Calculated properties

Ir2RhGa6 (space group P-3m1), Cd substituting for Ga (next to 4 Ir), 1 in 24; MS-PBEl; mean density of states in a window of roughly ±0.4 eV centred on EF 0.411 states/eV per atom
dizirconium silicide (space group I4/mcm, No. 140), silicon-site sodium, 6.25% Na doping; DFT-r2SCAN; mean density of states in a window of roughly ±0.4 eV centred on EF 0.555 states/eV per atom
In2GaAsSb2 (space group F222); DFT-HSE06; mean density of states in a window of roughly ±0.4 eV centred on EF 0.328 states/eV per atom
FeMn₈RuTi₁₀ (space group I4/mmm, No. 139); DFT-PBEsol; mean density of states in a window of roughly ±0.4 eV centred on EF 1.010 states/eV per atom; spin polarisation in the vicinity of the Fermi level -33.15 %; arithmetic mean of the Voigt and Reuss shear moduli 71.52 GPa; Young's modulus (Voigt–Reuss–Hill average) 186.8 GPa; maximum zone-centre phonon frequency ω_max of the modelled cell 334.0 cm^-1; largest local spin magnetic moment μ_spin 0.891 Bohr magnetons
AlBa₂PPt₆ (space group R3̄m, No. 166); DFT-PBEsol; mean density of states in a window of roughly ±0.4 eV centred on EF 0.380 states/eV per atom
Au₂RhY (space group I4/mmm, No. 139), neutral gold-on-rhodium antisite, 36 atoms/cell; r2SCAN+SOC; mean density of states in a window of roughly ±0.4 eV centred on EF 0.284 states/eV per atom
MgSrZn (space group P6̄m2, No. 187); rev-vdW-DF2; mean density of states in a window of roughly ±0.4 eV centred on EF 0.760 states/eV per atom
C₂N₃Ti₂W₃ (space group P3m1, No. 156), carbon-site sulfur (next to 6 W), 1-in-8 replacement; DFT-PBEsol; mean density of states in a window of roughly ±0.4 eV centred on EF 0.449 states/eV per atom; M_tot per cell 0.000 Bohr magnetons; largest local spin magnetic moment μ_spin 0.000 Bohr magnetons
AlBNb₄ (space group P4/mcc, No. 124); WC; mean density of states in a window of roughly ±0.4 eV centred on EF 0.584 states/eV per atom
CuNb₄Si (space group P4/mcc, No. 124), copper-site platinum, 1-in-4 replacement; optB86b-vdW; mean density of states in a window of roughly ±0.4 eV centred on EF 0.883 states/eV per atom
Al₃Ir₂RhZr₃ (space group P31m, No. 157), neutral aluminum-on-iridium antisite, 27 atoms/cell; TM; mean density of states in a window of roughly ±0.4 eV centred on EF 0.535 states/eV per atom
Pd₄Si₃Y₂Zn (space group P4̄m2, No. 115), zinc-site cadmium, 1-in-4 replacement; r2SCAN+SOC; mean density of states in a window of roughly ±0.4 eV centred on EF 0.508 states/eV per atom
IrNi₃Y₂ (space group R3̄m, No. 166), neutral missing nickel atom, 24 atoms/cell; DFT-HSE06; mean density of states in a window of roughly ±0.4 eV centred on EF 0.562 states/eV per atom
Mn₅Os (space group P1, No. 1); DFT-HSE06 (remark: doubtful: it relaxed to a cell whose proportions differ from the given one's by over 8%); mean density of states in a window of roughly ±0.4 eV centred on EF 0.622 states/eV per atom
CoGeW (space group P31m, No. 157), germanium-site tin (9-fold site), 1-in-9 replacement; DFT-HSE06 (remark: doubtful: the cells may be in different spin or electronic states, so their differences needn't come from the stated change); mean density of states in a window of roughly ±0.4 eV centred on EF 0.455 states/eV per atom; spin polarisation in the vicinity of the Fermi level -18.54 %; M_tot per cell 13.57 Bohr magnetons
Al₅Co₂ (space group P6₃/mmc, No. 194), aluminum-site vanadium (next to 6 Al and 6 Co), 1-in-20 replacement; DFT-HSE06; mean density of states in a window of roughly ±0.4 eV centred on EF 0.224 states/eV per atom